| Crystal | Symmetry | System | Functional | Result |
|---|---|---|---|---|
| TiPtSe2Te2 | P-3m1 | Bi substituting for Pt, 1 in 4 | rev-vdW-DF2 | ΔE_sub 1.98 eV |
| In4Al2P3Sb3 | Cm | Ge substituting for Al (next to 3 P and 1 Sb), 16.7% Ge | DFT (r2SCAN) | calculated largest Eg near the Fermi energy 0.426 eV; calculated E_gap (HOMO-LUMO) 0.000 eV |
| AlGaInScO₆ | R3 | neutral In_{Ga} defect, simulation box of 40 atoms | DFT-PBEsol | average nearest-neighbor outward relaxation at the defect site 0.113 Å; largest displacement of a host atom 0.167 Å |
| NbTi₂TaO₈ | Pmmm | - | DFT (r2SCAN) | formation energy -3.12 eV atom⁻¹ |